First-principles data

* Sn₃S₂Se₄ (P3̄m1, no. 164), P-3m1 order with 17% unlike pairs: HSEsol (remark: doubtful: it includes the strain energy of another functional's geometry) configurational energy relative to the ordered P3̄m1 structure containing 33% unlike pairs -0.143 meV atom⁻¹
* TiCo₅As (P4/mmm, no. 123): PBEsol+DMFT computed bandgap 0.00 eV
* AgGe₂Te₃ (C2/m, no. 12), C2/m order: MACE-MPA-0 (machine-learned potential) G_Hill 20.51 GPa, VRH Young's modulus 53.82 GPa, frequency of the highest optical mode at Γ in the computed cell 146.0 1/cm, energy relative to the ordered Immm structure -1.014 meV atom⁻¹, Poisson's ratio ν_H in the Hill approximation 0.312, isotropic aggregate V_P 3.356 km/s
* MgMnRu2 (R-3m): r2SCAN polycrystalline shear wave velocity 2.888 km/s, θ_D from the mean sound velocity 401.1 K
* In5GaP4Sb2 (Cm), -0.8% biaxial strain in the (001) plane: HSE06 computed lowest direct bandgap 0.472 eV
* Rb2ZnSnTe4 (I-42m), -1.5% uniaxial strain along [001]: sX-LDA computed lowest direct bandgap 1.539 eV, harmonic mean of the directional hole effective masses 0.686 m₀
* Li₂MnCl₄ (I4̄2m, no. 121): MACE-MPA-0 (machine-learned potential) bulk modulus 13 GPa
* SrAgAuSiTe₃Se (P1, no. 1): HSE06 average volume per atom 31.1 A^3/atom
* Cu₆In₂BiSb (P6̄m2, no. 187): r2SCAN average volume per atom 17.9 A^3/atom
* Ag₂GeTe₃ (Cmc2₁, no. 36): HSE06 maximum distance from Te to its first-shell neighbors 2.820 Å
* NbMoAuAl₅ (Pmm2, no. 25): PBEsol bulk modulus 149 GPa
* NbMo₂Te₆ (C2/m, no. 12): r2SCAN+rVV10 (remark: doubtful: it includes the strain energy of another functional's geometry) formation enthalpy -0.28 eV per atom
* HfZrTaNbSn₂ (Aem2, no. 39): PBEsol near-Fermi-level density of states (DOS, window half-width ≈ 0.4 eV) 0.581 states/eV per atom, energy relative to the ordered C2 structure 0.530 meV atom⁻¹
* C₄H₁₀F₄SiS₂ (P2₁/c, no. 14), on the lattice of C4H10F4GeS2: LDA computed lowest direct bandgap 5.229 eV
* CrFeNi₆ (P4/mmm, no. 123): LDA near-Fermi-level density of states (DOS, window half-width ≈ 0.2 eV) 1.027 states/eV per atom, spin polarization near E_F 19.64 %, highest spin magnetic moment among all atomic sites 2.825 μB
* Mg₂Zn₄SeTe₅ (P3m1, no. 156): HSE06 computed bandgap 1.68 eV